compound & system & method & electronic density of states near the Fermi level (within about 0.2 eV) [states/eV per atom] \\
\hline
AlCu & film, in (110) orientation,, approximately 14 Å thick, with Sn on the outermost Al sites & DFT (PBEsol) & 0.310 \\